Computed values

* Nb2Au (100) surface (space group P4/nmm), 6.7 Å thin film: DFT-HSE06 (remark: doubtful: it includes the strain energy of another functional's geometry) surface energy γ 2.3 J m⁻²
* Mg2PdAl (0001) surface (space group P63/mmc), 8.6 Å thin film: r²SCAN+SOC (remark: doubtful: it includes the strain energy of another functional's geometry) surface energy γ 0.9 J m⁻²
* ordered LiBa0.5Sr0.5Bi (11-20) surface (space group P-3m1), 7.4 Å thin film: DFT (LDA) (remark: doubtful: it includes the strain energy of another functional's geometry) surface energy γ 0.8 J m⁻²
* BaCaSb (100) surface (space group P4/nmm), 12.3 Å thin film: r²SCAN+D3(BJ)+SOC surface energy γ 0.6 J m⁻²
* MgRuIrGe (110) surface (space group F-43m), 4.3 Å thin film: DFT-r2SCAN surface energy γ 1.7 J m⁻²
* HgGa4As4S (11-20) surface (space group R3m), 6.0 Å thin film: AM05 (remark: doubtful: it includes the strain energy of another functional's geometry) surface energy γ 0.6 J m⁻²
* Ir3Pt (11-20) surface (space group R-3m), 5.5 Å thin film: HSE03 (remark: doubtful: it includes the strain energy of another functional's geometry) surface energy γ 3.0 J m⁻²
* SrPd4Si2 (space group P42/mnm), (001) surface, 5.6 Å film: DFT-r2SCAN surface energy γ 1.3 J m⁻²
* Ba2Se3 (010) surface (space group Cmc21), 17.6 Å thin film: MACE-MPA-0 (machine-learned potential) surface energy γ 0.3 J m⁻²
* Rb (001) surface (space group I4/mmm), 5.3 Å thin film: r²SCAN+SOC surface energy γ 0.1 J m⁻²
* Cs2MnCl6 (110) surface (space group Fm-3m), 7.2 Å thin film: DFT-PBEsol surface energy γ 0.1 J m⁻²
* IrSbP (010) surface (space group P21/c), 9.3 Å thin film: DFT-PBEsol surface energy γ 1.5 J m⁻²
* Nb2Al3 (100) surface (space group C2/m), 3.5 Å thin film: MS1 (remark: doubtful: it includes the strain energy of another functional's geometry) surface energy γ 2.0 J m⁻²
* Sc6Cu5Zn (space group Cmmm), (010) surface, 6.8 Å film: DFT-HSE06 (remark: doubtful: it includes the strain energy of another functional's geometry) surface energy γ 1.4 J m⁻²
* Ca2Pd2Bi (100) surface (space group C2/c), 19.4 Å thin film: r²SCAN+SOC (remark: doubtful: it includes the strain energy of another functional's geometry) surface energy γ 0.8 J m⁻²
* SrMgZnGe2 (space group I-4m2), (100) surface, 4.4 Å film: AM05 (remark: doubtful: it includes the strain energy of another functional's geometry) surface energy γ 0.9 J m⁻²
* Fe2Co4CGe2 (101) surface (space group I4/mmm), 16.5 Å thin film: PET-OMat-S (machine-learned potential) surface energy γ 1.6 J m⁻²
* TiSe (11-20) surface (space group P-6m2), 10.1 Å thin film: r²SCAN+SOC (remark: doubtful: it includes the strain energy of another functional's geometry) surface energy γ 1.3 J m⁻²
* Ta2Mo (100) surface (space group C2/m), 16.0 Å thin film: r²SCAN+SOC (remark: doubtful: it includes the strain energy of another functional's geometry) surface energy γ 3.2 J m⁻²
* Sc3Co2Zn (101) surface (space group P4/mmm), 8.9 Å thin film: mBEEF (remark: doubtful: it includes the strain energy of another functional's geometry) surface energy γ 1.9 J m⁻²
* NiCu2Al2 (010) surface (space group Cm), 5.3 Å thin film: HISS (remark: doubtful: it includes the strain energy of another functional's geometry) surface energy γ 1.8 J m⁻²
* monoclinic V6C5 (110) surface (space group C2/m), 4.2 Å thin film: PET-MAD-S 1.6 (machine-learned potential) surface energy γ 3.1 J m⁻²
* Hf2V3Fe (10-10) surface (space group P63/mmc), 13.3 Å thin film: BEEF-vdW (remark: doubtful: it includes the strain energy of another functional's geometry) surface energy γ 2.5 J m⁻²
* BaAuSn (100) surface (space group Imm2), 7.4 Å thin film: PET-OMat-S (machine-learned potential) surface energy γ 0.5 J m⁻²
* W5Ag2 (space group C2/m), (110) surface, 8.7 Å film: HISS (remark: doubtful: it includes the strain energy of another functional's geometry) surface energy γ 3.1 J m⁻²
* Nb2Sn (001) surface (space group I4/mmm), 18.1 Å thin film: DFT-HSE06 (remark: doubtful: it includes the strain energy of another functional's geometry) surface energy γ 3.4 J m⁻²
* SrIrGe3 (100) surface (space group I4mm), 13.3 Å thin film: DFT-PBEsol surface energy γ 1.0 J m⁻²
* Mg2InBi (100) surface (space group Pmmn), 13.3 Å thin film: DFT-PBEsol (remark: doubtful: the cells may differ in a second way, such as a distortion that only some of them made, so their differences needn't come from the stated change) surface energy γ 0.4 J m⁻²
* SrGaN (110) surface (space group P4/nmm), 10.7 Å thin film: DFT-r2SCAN surface energy γ 0.5 J m⁻²
* YScIn2N4 (space group P4mm), (110) surface, 11.7 Å film: r²SCAN+SOC (remark: doubtful: it includes the strain energy of another functional's geometry) surface energy γ 1.0 J m⁻²
* CoAl (001) surface (space group P213), 4.5 Å thin film: DFT-PBEsol surface energy γ 2.2 J m⁻²
* LaTaSi3 (11-20) surface (space group P63/mmc), 6.2 Å thin film: PET-OMAD-S (machine-learned potential) surface energy γ 1.6 J m⁻²